Simulation summary

At the MEAM (force field) level, Fe4CoNi15 in P4/mmm shows a V/N of 11 Å3/atom.

According to r2SCAN-L, ZrFePd2 in I4/mmm has a V/N of 16 Å3/atom.

According to DFT-r2SCAN, ScCuV2O7 in C2 has a V/N of 13 Å3/atom.

At the MACE-MPA-0 (machine-learned potential) level, In5GaP5Sb in Pmm2 shows a V/N of 27 Å3/atom.